LuInSe2 (R-3m); PBEsol; density: 7.082 g/cm³; mean distance to the nearest neighbour: 2.898 Å; lattice constant a: 3.986 Å; lattice constant c: 22.88 Å; mean distance from the Lu site to its 6 nearest neighbours: 2.797 Å
Hf<sub>2</sub>Ti<sub>2</sub>SSe<sub>7</sub> (P3m1, No. 156), biaxial ε<sub>∥</sub> = +1%, (0001) plane; rVV10; lowest optical phonon at the zone centre (negative if imaginary): 16.60 cm⁻¹
YLiSSe (Cmm2); r2SCAN+SOC; hole mass (harmonic mean over directions): 0.489 m_e
HfMoC (P31m, No. 157); PBEsol; volume: 13.7 Å³ per atom
Lu2TeH4 (R-3m); PBEsol; density: 9.300 g/cm³; mean distance to the nearest neighbour: 2.256 Å; lattice constant a: 3.693 Å; lattice constant c: 21.84 Å; mean distance from the Lu site to its 7 nearest neighbours: 2.207 Å
CaAuLi (Imm2, No. 44); BEEF-vdW; volume: 23.5 Å³ per atom
Fe<sub>3</sub>InAl<sub>2</sub> (P4/mmm, No. 123); PBEsol+SOC; net moment: 0.68 μB per atom
TiVRuC (P-3m1, No. 164); HSE06; density of states within about 0.2 eV of the Fermi level: 0.522 states/eV per atom